Simulation summary

| compound | symmetry | system | method | remark | surface energy [J/m2] |
|---|---|---|---|---|---|
| Y₂Fe₃Al(101̄0) surface | P6₃/mmc | 4.5 Å film | HSE06 hybrid DFT | doubtful: it includes the strain energy of another functional's geometry | 1.06 |